Sr2BiNbO6 (space group R3), neutral O(i) defect, 30-atom cell, from the pure elements / HSE06 (remark: doubtful: it includes the strain energy of another functional's geometry) / formation energy 0.76 eV
Mn2Co3NiAu2N (space group Fmm2) / PBEsol / magnetic moment 1.10 μB per atom
Ti3GeC (space group Cmcm) / r2SCAN / volume 13.8 Å³ per atom
Ir5Co7 (space group Pmm2) / r2SCAN / lattice constant a 2.666 Å / lattice constant b 4.186 Å / lattice constant c 13.41 Å
La5AgIn4(110) surface (space group P4/mmm), 7.8 Å film / r2SCAN+SOC (remark: doubtful: it includes the strain energy of another functional's geometry) / surface energy 0.82 J/m²
Pd7Sn8 (space group P2/m) / PBEsol / volume 19.6 Å³ per atom
PbCdSeTe (space group P1), In(Pb) defect (next to 3 Se), 1 in 9 / HSE06 (remark: doubtful: it includes the strain energy of another functional's geometry) / substitution energy 0.47 eV
ScTe (space group P63/mmc), Cl substituting for Te (site 2 of 2), 1 in 16 / LDA / density of states within about 0.4 eV of the Fermi level 0.667 states/eV per atom
kermesite (Sb2OS2), 2D slab, 1 layer / rev-vdW-DF2 / hole mass (harmonic mean over directions) 2.838 m_e
CoSn8(10-10) surface (space group P-62m), 6.9 Å film / r2SCAN / calculated band gap 0.00 eV
V2MoCr (space group P4/mmm) / HSE06 (remark: doubtful: it includes the strain energy of another functional's geometry) / formation energy 0.17 eV per atom
Co2PtCu2 (space group Immm), (110) surface, 6.3 Å film / r2SCAN / mean distance to the nearest neighbour 2.481 Å / distance between the film's outermost nuclei 4.350 Å / shortest distance between two atoms 2.427 Å
CoPS (space group P21/c), (010) surface, 8.0 Å film / r2SCAN / surface energy 1.54 J/m²
Pt4NiAg (space group P4/mmm) / r2SCAN+rVV10 / density of states within about 0.2 eV of the Fermi level 0.734 states/eV per atom / spin polarisation near the Fermi level -18.99 % / largest spin moment on one atom 1.074 μB
SrHfO3 (space group Cmcm) / PBEsol / shear modulus (Hill average) 15.98 GPa / Young's modulus (Hill average) 44.82 GPa / Poisson's ratio (Hill average) 0.402 / longitudinal speed of sound in a polycrystal 4.405 km/s / transverse speed of sound in a polycrystal 1.782 km/s / elastic Debye temperature 218.7 K; vs lab value: SrHfO3 (orthorhombic perovskite, Pnma): shear modulus = 87.9 GPa (ceramic, 298 K, 91% dense, ultrasonic pulse-echo), longitudinal speed of sound = 6118 m/s (ceramic, 298 K, 91% dense, ultrasonic pulse-echo), transverse speed of sound = 3531 m/s, or 3.531 km/s (ceramic, 298 K, 91% dense, ultrasonic pulse-echo), Debye temperature = 490 K (ceramic, from elastic constants, 91% dense, ultrasonic pulse-echo); SrHfO3 (perovskite, Pnma): Young's modulus = 220 GPa (polycrystal, 91% dense)
RaCa2As2 (space group P-3m1), (10-11) surface, 11.2 Å film / vdW-DF-cx / calculated band gap 1.15 eV
Mg6Pt5Ag, (001) film, about 14 Å thick ({101} on the underlying tetragonal axes), with In for the outermost Mg / PBEsol / mean distance to the nearest neighbour 2.713 Å / height between the outermost atoms 12.01 Å / distance from a replaced site to the nearest atom of the rest of the film 2.767 Å
Rb2ZnGe(010) surface (space group Cmcm), 19.6 Å film / r2SCAN / surface energy 0.47 J/m²
RuPSe(010) surface (space group P21/c), 5.9 Å film / PBEsol / calculated smallest direct gap 0.296 eV
NbPd5 (space group C2/m), Pt(Pd) defect (site 2 of 3), 20% Pt / r2SCAN+SOC / density of states within about 0.4 eV of the Fermi level 0.745 states/eV per atom
Zn6S5Se (space group C2), neutral v(S) defect (site 2 of 3), 36-atom cell, from the pure elements / PBEsol+D3 (remark: doubtful: it includes the strain energy of another functional's geometry) / formation energy 4.45 eV
Ti8N3O (space group C2/m) / HSE06 / density of states within about 0.4 eV of the Fermi level 0.478 states/eV per atom
Zr4NbZn5 (space group P4/mmm), neutral v(Zn) defect (site 3 of 3), 40-atom cell / PBEsol / density of states within about 0.4 eV of the Fermi level 0.709 states/eV per atom
La2Pd3ZnGe4 (space group P-4m2), neutral Zn(i) defect, 30-atom cell / r2SCAN / largest shift of a host atom 1.134 Å